Calculated properties

Task: estimate the rev-vdW-DF2 result for the reaction Mo((CH3)3CN)2* + O* → Mo(CH3C(CH2)(CH3)N)((CH3)3CN)* + OH* on Mo(321).
Answer: breaking C-H bond distance at the TS 1.48 Å, H-O bond length in the transition state (forming bond) 1.27 Å, ν_imag of the transition state (magnitude, slab frozen) 1450 cm⁻¹, total net Bader charge of the adsorbed species in the TS geometry -2.31 e and zero-point energy correction to the forward activation energy -0.15 eV

Task: estimate the rev-vdW-DF2 result for the decomposition of adsorbed cyclo[CH2CH2CH2CHCHCH] to adsorbed 1,3-cyclohexadiene and adsorbed H on Cu(111) (chd: 1,3-cyclohexadiene).
Answer: breaking C-H bond distance at the TS 1.63 Å, ν_imag of the transition state (magnitude, slab frozen) 836 cm⁻¹, total net Bader charge of the adsorbed species in the TS geometry -0.25 e and zero-point energy correction to the forward activation energy -0.17 eV

Task: estimate the rev-vdW-DF2 result for CHNH2* -> CNH2* + H* on RhSi(011) with the MnP structure, Si-terminated, in the b < a < c setting.
Answer: breaking C-H bond distance at the TS 1.75 Å, ν_imag of the transition state (magnitude, slab frozen) 617 cm⁻¹, total net Bader charge of the adsorbed species in the TS geometry -0.60 e and zero-point energy correction to the forward activation energy -0.18 eV

Task: estimate the rev-vdW-DF2 result for the surface reaction CH2CHCHCH2O(ads) + O(ads) → CH2CHCHCHO(ads) + OH(ads) on Ir(211).
Answer: breaking C-H bond distance at the TS 1.38 Å, H-O bond length in the transition state (forming bond) 1.23 Å, ν_imag of the transition state (magnitude, slab frozen) 1517 cm⁻¹, total net Bader charge of the adsorbed species in the TS geometry -0.95 e and zero-point energy correction to the forward activation energy -0.16 eV

Task: estimate the rev-vdW-DF2 result for the reaction Ru(PhEt)(chd)* → Ru(cyclo[C(CHCH3)CHCHCHCHCH])(chd)* + H* on Ru(0001) precovered with 7.5 NH per nm² (1.59 nm² cell, PhEt: ethylbenzene, chd: 1,3-cyclohexadiene).
Answer: breaking C-H bond distance at the TS 1.51 Å, ν_imag of the transition state (magnitude, slab frozen) 927 cm⁻¹, total net Bader charge of the adsorbed species in the TS geometry -0.38 e and zero-point energy correction to the forward activation energy -0.24 eV

Task: estimate the rev-vdW-DF2 result for CH3N(CH3)CH2C(CH3)O_ad → CH3N(CH3)CHC(CH3)O_ad + H_ad on δ-Ni2Si (100) (Ni-terminated, axes b < a < c).
Answer: breaking C-H bond distance at the TS 1.60 Å, ν_imag of the transition state (magnitude, slab frozen) 765 cm⁻¹, total net Bader charge of the adsorbed species in the TS geometry -0.30 e and zero-point energy correction to the forward activation energy -0.23 eV

Q: What does rev-vdW-DF2 give for H elimination from adsorbed cyclo[CCCHCHCH] to adsorbed cyclo[CCCCHCH] plus adsorbed H on the Al-terminated RuAl(100) surface?
A: The breaking C-H bond distance at the TS is 1.59 Å, the ν_imag of the transition state (magnitude, slab frozen) is 1322 cm⁻¹, the total net Bader charge of the adsorbed species in the TS geometry is -2.76 e and the zero-point energy correction to the forward activation energy is -0.19 eV.

Q: What does rev-vdW-DF2 give for CH3N* → CH2N* + H* on Si-terminated TiSi(210) (b < c < a)?
A: The breaking C-H bond distance at the TS is 1.82 Å, the ν_imag of the transition state (magnitude, slab frozen) is 824 cm⁻¹, the total net Bader charge of the adsorbed species in the TS geometry is -1.53 e and the zero-point energy correction to the forward activation energy is -0.15 eV.

Q: What does rev-vdW-DF2 give for the TiSi2(131) surface step CH3CH2CH(ad) → CH3CH2C(ad) + H(ad) (Strukturbericht C54, Si/Ti-terminated, cell edges a < b < c)?
A: The breaking C-H bond distance at the TS is 1.65 Å, the ν_imag of the transition state (magnitude, slab frozen) is 1076 cm⁻¹, the total net Bader charge of the adsorbed species in the TS geometry is -1.44 e and the zero-point energy correction to the forward activation energy is -0.14 eV.

Task: estimate the rev-vdW-DF2 result for the reaction Co(tmeda)* → Co(CH3N(CH2)CH2CH2N(CH3)CH3)* + H* on Co/Si-terminated CoSi(100) (tmeda: tetramethylethylenediamine).
Answer: breaking C-H bond distance at the TS 1.55 Å, ν_imag of the transition state (magnitude, slab frozen) 740 cm⁻¹, total net Bader charge of the adsorbed species in the TS geometry -0.14 e and zero-point energy correction to the forward activation energy -0.14 eV

Task: estimate the rev-vdW-DF2 result for the surface reaction CH3CH(ads) + O(ads) → CH2CH(ads) + OH(ads) on Co(0001).
Answer: breaking C-H bond distance at the TS 1.47 Å, H-O bond length in the transition state (forming bond) 1.26 Å, ν_imag of the transition state (magnitude, slab frozen) 1558 cm⁻¹, total net Bader charge of the adsorbed species in the TS geometry -1.22 e and zero-point energy correction to the forward activation energy -0.16 eV

Q: What does rev-vdW-DF2 give for the reaction cyclo[C(CH2CH3)CH2CH2CHCH]* → EtCpH* + H* on Ru/Si-terminated CsCl-type RuSi(110) (EtCpH: 1-ethylcyclopentadiene)?
A: The breaking C-H bond distance at the TS is 1.77 Å, the ν_imag of the transition state (magnitude, slab frozen) is 315 cm⁻¹, the total net Bader charge of the adsorbed species in the TS geometry is -0.36 e and the zero-point energy correction to the forward activation energy is -0.13 eV.

Q: What does rev-vdW-DF2 give for CH2NH(ads) → CHNH(ads) + H(ads) on the Pt(111) surface?
A: The breaking C-H bond distance at the TS is 1.36 Å, the ν_imag of the transition state (magnitude, slab frozen) is 663 cm⁻¹, the total net Bader charge of the adsorbed species in the TS geometry is -0.04 e and the zero-point energy correction to the forward activation energy is -0.18 eV.

Task: estimate the rev-vdW-DF2 result for formation of cyclo[CCCH2CHCCCHCH]* and H* from cyclo[CCCH2CHCHCCHCH]* on the IrAl(110) facet with Al/Ir termination.
Answer: breaking C-H bond distance at the TS 1.59 Å, ν_imag of the transition state (magnitude, slab frozen) 908 cm⁻¹, total net Bader charge of the adsorbed species in the TS geometry -1.11 e and zero-point energy correction to the forward activation energy -0.14 eV

Q: What does rev-vdW-DF2 give for cyclo[CCHCH(O)CH2CH2CH](ads) + O(ads) → cyclo[CCCH2CH2CH(O)CH](ads) + OH(ads) on W(110)?
A: The breaking C-H bond distance at the TS is 1.59 Å, the H-O bond length in the transition state (forming bond) is 1.27 Å, the ν_imag of the transition state (magnitude, slab frozen) is 1479 cm⁻¹, the total net Bader charge of the adsorbed species in the TS geometry is -2.72 e and the zero-point energy correction to the forward activation energy is -0.13 eV.

Task: estimate the rev-vdW-DF2 result for dissociation of adsorbed CH2CHCH2 into CH2CHCH* and H* on Si-terminated CoSi2(111) (remark: the barrier may be too low, as DFT didn't follow the whole path).
Answer: breaking C-H bond distance at the TS 1.62 Å, ν_imag of the transition state (magnitude, slab frozen) 755 cm⁻¹, total net Bader charge of the adsorbed species in the TS geometry -0.84 e and zero-point energy correction to the forward activation energy -0.15 eV

Task: estimate the rev-vdW-DF2 result for hydrogen loss from adsorbed CH3CH2CH3 (CH3CH2CH3* → CH3CH2CH2* + H*) on the Mo/Si-terminated (110) slab of tetragonal MoSi2.
Answer: breaking C-H bond distance at the TS 1.75 Å, ν_imag of the transition state (magnitude, slab frozen) 688 cm⁻¹, total net Bader charge of the adsorbed species in the TS geometry -0.49 e and zero-point energy correction to the forward activation energy -0.14 eV

Task: estimate the rev-vdW-DF2 result for the decomposition of CH3CH2CHC* into CH3CHCHC* and H* over Ni/Si-terminated NiSi(010) (lattice constants ordered b < a < c).
Answer: breaking C-H bond distance at the TS 1.66 Å, ν_imag of the transition state (magnitude, slab frozen) 708 cm⁻¹, total net Bader charge of the adsorbed species in the TS geometry -1.77 e and zero-point energy correction to the forward activation energy -0.17 eV

Task: estimate the rev-vdW-DF2 result for the reaction cyclo[CH2CH2CHCHCH]* → CpH* + H* on Hf/N-terminated HfN(100) (remark: the program warned about an electronic state).
Answer: breaking C-H bond distance at the TS 1.87 Å, ν_imag of the transition state (magnitude, slab frozen) 489 cm⁻¹, total net Bader charge of the adsorbed species in the TS geometry -0.76 e and zero-point energy correction to the forward activation energy -0.16 eV

Task: estimate the rev-vdW-DF2 result for CH3N(CH)CH2(ads) → CH3N(CH)CH(ads) + H(ads) on the Ni(111) surface.
Answer: breaking C-H bond distance at the TS 1.67 Å, ν_imag of the transition state (magnitude, slab frozen) 828 cm⁻¹, total net Bader charge of the adsorbed species in the TS geometry -0.47 e and zero-point energy correction to the forward activation energy -0.16 eV

Q: What does rev-vdW-DF2 give for the reaction CH3CH2CH2* → CH3CHCH2* + H* on Al/Ni-terminated NiAl(110)?
A: The breaking C-H bond distance at the TS is 1.57 Å, the ν_imag of the transition state (magnitude, slab frozen) is 654 cm⁻¹, the total net Bader charge of the adsorbed species in the TS geometry is -0.49 e and the zero-point energy correction to the forward activation energy is -0.12 eV.

Task: estimate the rev-vdW-DF2 result for CH2CHCH(a) → CHCHCH(a) + H(a) on TiN(100)-N/Ti.
Answer: breaking C-H bond distance at the TS 1.51 Å, ν_imag of the transition state (magnitude, slab frozen) 1162 cm⁻¹, total net Bader charge of the adsorbed species in the TS geometry -0.24 e and zero-point energy correction to the forward activation energy -0.07 eV

Q: What does rev-vdW-DF2 give for dissociation of adsorbed CH3CHCH into CH3CCH* and H* on Si-terminated NbSi2(10-12)?
A: The breaking C-H bond distance at the TS is 1.57 Å, the ν_imag of the transition state (magnitude, slab frozen) is 787 cm⁻¹, the total net Bader charge of the adsorbed species in the TS geometry is -1.71 e and the zero-point energy correction to the forward activation energy is -0.15 eV.

Task: estimate the rev-vdW-DF2 result for the reaction Ti(C6H6)* → Ti(cyclo[CCHCHCHCHCH])* + H* on Al-terminated Al3Ti(110).
Answer: breaking C-H bond distance at the TS 1.66 Å, ν_imag of the transition state (magnitude, slab frozen) 1202 cm⁻¹, total net Bader charge of the adsorbed species in the TS geometry -0.55 e and zero-point energy correction to the forward activation energy -0.20 eV

Q: What does rev-vdW-DF2 give for the surface reaction Rh(CH2CHCH2)3(ads) + O(ads) → Rh(CH2CHCH2)2(CH2CHCH)(ads) + OH(ads) on Rh(111) (remark: a lower path, on which other bonds change too, may exist)?
A: The breaking C-H bond distance at the TS is 1.42 Å, the H-O bond length in the transition state (forming bond) is 1.27 Å, the ν_imag of the transition state (magnitude, slab frozen) is 1418 cm⁻¹, the total net Bader charge of the adsorbed species in the TS geometry is -0.38 e and the zero-point energy correction to the forward activation energy is -0.16 eV.